Compound & Symmetry & Case & Functional & Remark & Frequency of the lowest Γ-point optical mode (negative values denote imaginary frequencies) [cm^-1] \\
\hline
cubic ScNi$_2$In & #225 & - & r2SCAN & - & 122.7 \\
cubic Nb$_2$FeMn & #225 & - & HSEsol & doubtful & 159.7 \\
rhombohedral Mg$_4$HgTe$_5$ & #160 & - & PBEsol & - & 18.65 \\
In5P2As2Sb & Cm & +1.6% uniaxial strain along [100], other dimensions held & r2SCAN & - & 43.54 \\
Ca3BeN2O & P4/mmm & on the lattice of Sr3BeN2O & MACE-MPA-0 (machine-learned potential) & - & -42.48 \\
NiCuTe & F-43m & -2% biaxial strain in the (001) plane & PET-OMat-S (machine-learned potential) & - & 110.6 \\
tetragonal Ir$_5$Al$_4$Ge & #123 & under uniaxial strain of +1% in the [110] direction & r2SCAN & - & 17.56 \\
ordered Rb0.5K0.5SbS2 & C2 & - & HSE06 & - & 41.96 \\